Simulation summary

GGA-PBEsol predicts that TaCu2Ga3 (space group P4/mmm) has a V/N of 14.2 A^3/atom. HSE06 hybrid DFT predicts that ordered Hg₀.₂Zn₀.₈Se₀.₄Te₀.₆ (space group R3m) has a V/N of 27.9 A^3/atom. PET-OMAD-S (machine-learned potential) predicts that TaRuAs (space group F4̄3m) has a V/N of 17.2 A^3/atom. SevenNet-l3i5 (machine-learned potential) predicts that ordered Hf₀.₅Ti₀.₅MoN (space group Pm) has a V/N of 12.8 A^3/atom.